DFT results

r²SCAN-L gives B2 CdO (6 GPa) a calculated band-gap energy of 0.00 eV. As measured, CdO (phase not stated) at ambient pressure has a band gap of 0.84 eV (low-temperature data where available). HSE06+D3 predicts that CTe2 in No. 60 has a calculated band-gap energy of 1.59 eV.